First-principles data

TM predicts that TiNbWCu [Pmmm, No. 47] has a mean atomic volume of 15.4 Å³ per atom.
rev-vdW-DF2 predicts that Au2Br3Cl [Pm] has a calculated Eg of 0.00 eV.
r²SCAN gives Lu₃Zn₂Ga [P4/mmm, No. 123] (constrained to the Y₃Zn₂Ga lattice) a basal-plane ρe-ph at 300 K of 27.89 micro-ohm cm, a phonon-limited electrical resistivity ρc at 300 K of 30.44 micro-ohm cm, an EPC constant λ of 0.411 and a conduction-electron mean free path at 300 K of 5.464 nm.
SevenNet-l3i5 (machine-learned potential) predicts that Mg₂Sc₂Si₂O [I4/mmm, No. 139] has an elastic modulus C44 of 26.47 GPa, a VRH Poisson's ratio of 0.275, a longitudinal wave velocity of the polycrystalline aggregate of 6.552 km/s, a transverse acoustic velocity vT in polycrystalline form of 3.649 km/s and an elastic Debye temperature θD of 460.8 K.